Crystal  Space group  Functional  Result
C3H12F3N  Pnma  r2SCAN+rVV10 shifted to the HSE06 gap  lowest photon energy with direct absorption coefficient α_dir ≥ 1 μm⁻¹ 9.77 eV; theoretical absorption onset relative to the band gap 0.30 eV; lowest photon energy with direct absorption coefficient α_dir ≥ 10 μm⁻¹ 10.15 eV; α_direct at λ = 589 nm 0.00 per μm; maximum theoretical PV efficiency for a 0.5-micrometer-thick absorber (direct absorption only) 0.0 %
Sr2TiF7  P21/c  HSE06 hybrid DFT  theoretical VBM–CBM gap 3.27 eV